{"compound": "MgHfPd2", "space_group": "Fm-3m", "method": "DFT (r2SCAN)", "cell length a [angstrom]": 6.477, "density [g cm⁻³]": 10.16, "average nearest-neighbor distance ⟨dNN⟩ [angstrom]": 2.805}
{"compound": "Sc2VAsO8", "space_group": "I-4", "system": "[001] axis strained uniaxially by -1%", "method": "hybrid DFT (HSE06)", "cell length a [angstrom]": 4.841, "unit-cell edge length c [angstrom]": 10.57, "density [g cm⁻³]": 4.608, "average nearest-neighbor distance ⟨dNN⟩ [angstrom]": 1.791, "shortest Sc–neighbor distance in the first coordination shell [angstrom]": 2.181, "maximum distance from Sc to its first-shell neighbors [angstrom]": 2.277}
{"compound": "lakargiite (CaZrO3)", "system": "[010] axis strained uniaxially by +1.6%", "method": "DFT (r2SCAN)", "cell length a [angstrom]": 5.762, "b lattice parameter [angstrom]": 8.150, "unit-cell edge length c [angstrom]": 5.566, "density [g cm⁻³]": 4.556, "average nearest-neighbor distance ⟨dNN⟩ [angstrom]": 2.151, "shortest O–neighbor distance in the first coordination shell [angstrom]": 2.093, "experimental value": "CaZrO3 (perovskite, Pnma): a = 4.02 Å (pseudocubic cell, on the paper's own axes); unstrained CaZrO3 (perovskite type, Pnma): density 4.621 g/cm³ (X-ray cell volume)"}
{"compound": "HfZr3Si8", "space_group": "Cm", "system": "ordered, space group Cm", "method": "DFT (r2SCAN)", "cell length a [angstrom]": 7.362, "b lattice parameter [angstrom]": 7.319, "unit-cell edge length c [angstrom]": 7.623, "density [g cm⁻³]": 5.640, "average nearest-neighbor distance ⟨dNN⟩ [angstrom]": 2.564}
{"compound": "Ga4NbO8", "space_group": "C2/m", "method": "DFT (r2SCAN)", "cell length a [angstrom]": 12.47, "b lattice parameter [angstrom]": 3.002, "unit-cell edge length c [angstrom]": 9.828, "density [g cm⁻³]": 5.530, "average nearest-neighbor distance ⟨dNN⟩ [angstrom]": 1.886, "conventional unit-cell parameter β [degrees]": 125.3}
{"compound": "Sc3Te4", "space_group": "C2/m", "method": "DFT (r2SCAN)", "cell length a [angstrom]": 15.33, "b lattice parameter [angstrom]": 4.143, "unit-cell edge length c [angstrom]": 7.245, "density [g cm⁻³]": 5.264, "average nearest-neighbor distance ⟨dNN⟩ [angstrom]": 2.919, "conventional unit-cell parameter β [degrees]": 117.8}
{"compound": "Zr4Te5S", "space_group": "C2/m", "system": "-1.5% equibiaxial strain in (010)", "method": "DFT (r2SCAN)", "cell length a [angstrom]": 17.28, "b lattice parameter [angstrom]": 3.937, "unit-cell edge length c [angstrom]": 7.891, "density [g cm⁻³]": 6.554, "average nearest-neighbor distance ⟨dNN⟩ [angstrom]": 2.724, "shortest S–neighbor distance in the first coordination shell [angstrom]": 2.502}
{"compound": "Ag3Au3O4", "space_group": "R-3m", "system": "[0001] axis strained uniaxially by +1.2%", "method": "DFT (r2SCAN)", "cell length a [angstrom]": 6.545, "unit-cell edge length c [angstrom]": 13.48, "density [g cm⁻³]": 9.745, "average nearest-neighbor distance ⟨dNN⟩ [angstrom]": 2.023, "shortest Ag–neighbor distance in the first coordination shell [angstrom]": 2.027, "maximum distance from Ag to its first-shell neighbors [angstrom]": 2.027}